First-principles data

PET-OMat-S (machine-learned potential) gives the (100) facet of tetragonal ScSi$_{4}$Sr [I$\bar{4}$m2, tetragonal] (8.4 Å thick) a specific surface energy of 0.61 J/m2.